DFT results

1. Gd-Ir-Be compound GdIr₂Be₂ in I4/mmm, #139: r²SCAN net magnetic moment 1.43 μB/atom
2. ScO₂H in Pmn2₁, #31: r²SCAN0 net magnetic moment 0.00 μB/atom
3. NaEuGaS₃ (sodium europium gallium sulfide) in C2/m, #12: r²SCAN (remark: the magnetic order is undecided) net magnetic moment 1.17 μB/atom
4. LiAgO₂ (lithium silver oxide) in Imm2, #44: r²SCAN+rVV10 net magnetic moment 0.00 μB/atom
5. BaEu₂ZnO₅ (barium europium zinc oxide) in Immm, #71: r²SCAN net magnetic moment 1.33 μB/atom
6. CaPb2Sb2 in R-3m: r²SCAN+rVV10 net magnetic moment 0.00 μB/atom
7. K3ReN3 in Cmcm: r²SCAN net magnetic moment 0.00 μB/atom
8. Al2TaO5F in Pmn21: r²SCAN+D4 net magnetic moment 0.00 μB/atom
9. CsY₅CoI₈ (cesium yttrium cobalt iodide) in P2/m, #10: r²SCAN net magnetic moment 0.00 μB/atom
10. Li-Tl compound Li₅Tl in F-43m, #216: r²SCAN net magnetic moment 0.04 μB/atom
11. NpF4 in C2/m: r²SCAN net magnetic moment 0.00 μB/atom
12. K₃TbSe₃ (potassium terbium selenide) in R3m, #160: PBE (remark: 4f moments left out) net magnetic moment 0.00 μB/atom
13. Mn-Ir compound Mn₂Ir in Cmmm, #65: r²SCAN net magnetic moment 0.00 μB/atom
14. CsMnSb (cesium manganese antimonide) in P4/nmm, #129: r²SCAN net magnetic moment 0.00 μB/atom
15. K₃B₆O₁₀Cl in R3m, #160: PBE net magnetic moment 0.00 μB/atom
16. Ba₃TiTc₂O₉ (barium titanium technetium oxide) in P-3m1, #164: r²SCAN net magnetic moment 0.00 μB/atom
17. Cr₂TiNbO₈ (chromium titanium niobium oxide) in Imm2, #44: r²SCAN+U (remark: the magnetic order is undecided) net magnetic moment 0.42 μB/atom
18. ZrRu₆P₄ (zirconium ruthenium phosphide) in P-6m2, #187: r²SCAN net magnetic moment 0.00 μB/atom
19. AuI (gold iodide) in P4₂/ncm, #138: r²SCAN+D4 net magnetic moment 0.00 μB/atom
20. Hf₂CrCN₂ in P-3m1, #164: r²SCAN net magnetic moment 0.00 μB/atom
21. rhombohedral AlLaO₃ in R-3c, #167: r²SCAN net magnetic moment 0.00 μB/atom
22. Ni₂TeO₆ in P312, #149: PBE net magnetic moment 0.00 μB/atom
23. SrLaAlO4 in I4mm: r²SCAN net magnetic moment 0.00 μB/atom
24. LiNb₃Br₄ (lithium niobium bromide) in P-1, #2: r²SCAN net magnetic moment 0.00 μB/atom
25. Re₂Be₂C₃ (rhenium beryllium carbide) in P6₃/mmc, #194: r²SCAN net magnetic moment 0.00 μB/atom
26. LiZr₂RuS₆ (lithium zirconium ruthenium sulfide) in R-3, #148: r²SCAN+rVV10 net magnetic moment 0.10 μB/atom
27. Zn₂GeSe₄ in I-4, #82: HSEsol net magnetic moment 0.00 μB/atom
28. TlGdBr₆ (thallium gadolinium bromide) in F222, #22: r²SCAN+rVV10 net magnetic moment 0.00 μB/atom
29. LaSbSe in Pnma, #62: vdW-DF3-opt2 net magnetic moment 0.00 μB/atom
30. NiSiS in Pca2₁, #29: r²SCAN+rVV10 net magnetic moment 0.00 μB/atom
31. Mo-Mn-Be compound Mo₂MnBe₃ in P6₃/mmc, #194: r²SCAN net magnetic moment 0.00 μB/atom
32. thiospinel Co₂NiS₄: PBE net magnetic moment 0.00 μB/atom